{"formula": "an O vacancy near the interface of HfO2 on GaN(0001)", "case": "0.8 Å into the amorphous HfO2 from interface 1, the Ga face, (0001), of GaN against HfO2, at a site bonded to 1 Ga + 2 Hf", "xc": "HSE06", "remark": "one site in one model; one charge is only metastable; this method missed its lab check", "transition level above valence band of GaN (-1/-2) [eV]": 4.24, "transition level below conduction band of GaN (-1/-2) [eV]": -1.03, "transition level above valence band of amorphous HfO2 (-1/-2) [eV]": 5.24, "transition level below conduction band of amorphous HfO2 (-1/-2) [eV]": 0.31}
{"formula": "Si dangling bond with three N back-bonds where Sb replaces the Si, near the Si3N4/GaN interface on the polar faces", "case": "5.1 Å into the amorphous Si3N4 from interface 2, the N face, (000-1), of GaN against Si3N4", "xc": "r²SCAN", "remark": "one site in one model; one charge is only metastable; the glass itself may hold the carrier; the carrier is trapped on other atoms nearby; the same calculation in HSE06 missed its lab check", "transition level above valence band of GaN (+1/0) [eV]": 0.47}
{"formula": "an N vacancy with added S near the interface of SiO2 on the polar faces of GaN", "case": "1.3 Å into the GaN from interface 1, the Ga face, (0001), of GaN against SiO2", "xc": "HSE06", "remark": "one site in one model; the defect moves or rebonds away from this site; this method missed its lab check", "transition level above valence band of GaN (+1/0) [eV]": 3.14}
{"formula": "gallium vacancy in the vicinity of the interface between a pseudomorphic Al0.25Ga0.75N layer and GaN(0001)", "case": "1.0 Å into the GaN from interface 1, the Ga face, (0001), of GaN against Al0.25Ga0.75N, at a site bonded to 4 N", "xc": "TASK", "remark": "one site in one model; a metastable level in HSE06; a broken-symmetry spin state; the same calculation in HSE06 missed its lab check", "transition level above valence band of GaN (+1/0) [eV]": 0.04}
{"formula": "near-interface H_i at the GaN(0001)/pseudomorphic Al0.5Ga0.5N interface", "case": "2.4 Å into the Al0.5Ga0.5N from interface 1, the Ga face, (0001), of GaN against Al0.5Ga0.5N, bonded to 1 N at charge +1, bonded to 1 Al + 2 Ga at charge -1", "xc": "HSE06", "remark": "one site in one model; one charge is only metastable; this method missed its lab check", "transition level above valence band of GaN (+1/0) [eV]": 3.56, "transition level below conduction band of GaN (+1/0) [eV]": -0.35, "transition level above valence band of Al0.5Ga0.5N (+1/0) [eV]": 3.86, "transition level below conduction band of Al0.5Ga0.5N (+1/0) [eV]": 0.29}
{"formula": "Ga vacancy with 3 extra H atoms near the Al2O3/GaN(0001) interface", "case": "0.8 Å into the GaN from interface 1, the Ga face, (0001), of GaN against Al2O3", "xc": "TASK", "remark": "one site in one model; one charge is only metastable; the same calculation in HSE06 missed its lab check", "transition level above valence band of GaN (+1/0) [eV]": -0.34}
{"formula": "near-interface N vacancy in Al2SiO5/GaN(0001)", "case": "6.1 Å into the GaN from interface 2, the N face, (000-1), of GaN against Al2SiO5, at a site bonded to 4 Ga", "xc": "r²SCAN", "remark": "one site in one model; not converged with the cell's size; an unsure charge correction; the same calculation in HSE06 missed its lab check", "transition level above valence band of GaN (+3/+1) [eV]": 0.32}